When tantalum nickel silicide (TaNi2Si3) (space group No. 115) is calculated with DFT-LDA, the lowest Γ-point phonon frequency excluding acoustic modes (imaginary reported as negative) is 148.0 cm^-1.
We ran HSE on Zn2Sb2O7 (space group No. 12) and found that its ΔE_f is -1.33 eV/atom.
We ran r²SCAN on Ca6SnPbNF (space group No. 216) and found that its hole effective mass m_h* harmonically averaged over directions is 0.095 m_e, its highest phonon frequency at q = 0 for the cell used in the calculation is 429.5 cm^-1 and its Ca6Pb2NF–Ca6Sn2NF mixing energy (Fm-3m endmembers as reference) is 0.193 meV/atom.
We ran r²SCAN+D3(BJ) on RbNaTeCl6 (space group No. 149) (-3.6% uniaxial strain parallel to [1-100]) and found that its calculated minimum direct energy gap is 3.395 eV.
We ran PET-OMAD-S (machine-learned potential) on Si2Se3S (space group No. 5) and found that its mean atomic volume is 24.5 Å^3/atom.
When Ta2TiCo9 (space group P-3m1) is calculated with mBEEF, the average DOS within approximately ±0.4 eV of the Fermi level is 0.721 states/eV per atom.
When calcium tin sulfide (Ca2SnS3) (space group No. 71) is calculated with GGA-PBEsol, the aggregate shear-wave velocity V_S is 3.147 km/s and the Debye temperature (elastic) is 366.0 K.
We ran r²SCAN on KSmSe2 (space group R-3m) (at 1.5 GPa) and found that its net magnetization is 1.25 Bohr magnetons per atom.
When ScBrI2 (space group No. 11) is calculated with r²SCAN, the static k value is 6.9.
When CaN2Cl2 (space group C2/m) (+2.4% biaxial strain in the (001) plane) is calculated with r²SCAN+rVV10, the E_strained − E_unstrained is 3.181 meV/atom and the mean biaxial stress (tension positive) is 0.798 GPa.
When Na (space group Im-3m) (-2.25% biaxial strain in the (111) plane, other dimensions held) is calculated with r²SCAN, the ρ_ph(300 K) in the ab plane is 2.699 μΩ·cm, the ρ_c (phonon-limited, 300 K) is 2.824 μΩ·cm, the EPC constant λ is 0.160 and the electronic mean free path ℓ at 300 K is 50.76 nm. Experimentally, unstrained Na (Im-3m) has an electron–phonon coupling constant of 0.16 (empirical, from tunnelling, Tc and specific heat). Experimentally, unstrained Na (bcc, Im-3m) has a resistivity of 4.69 μΩ cm (293 K) and a resistivity of 4.6 μΩ cm (293 K).
We ran HSE on barium strontium magnesium phosphide (Ba2SrMg2P4) (space group No. 12) and found that its calculated VBM–CBM gap is 0.82 eV.
When In4NSbPAs (space group No. 8) is calculated with optB88-vdW (remark: doubtful: it includes the strain energy of another functional's geometry), the ΔE_f is -0.02 eV/atom.
We ran GGA-PBEsol on intermetallic Ta4Pt (space group No. 166) and found that its C33 is 364.1 GPa, its C44 is 66.94 GPa, its ν_H is 0.369, its longitudinal wave speed c_L in a polycrystal is 4.202 km/s, its aggregate shear-wave velocity V_S is 1.915 km/s and its Debye temperature (elastic) is 249.9 K.
We ran GGA-PBEsol on CaPbSeO6 (space group No. 149) and found that its incompressibility is 97 GPa.
When TiNiSi-type TiPtGe is calculated with PET-OMAD-S (machine-learned potential) (remark: without LO-TO splitting), the top zone-centre optical mode is 296 cm^-1.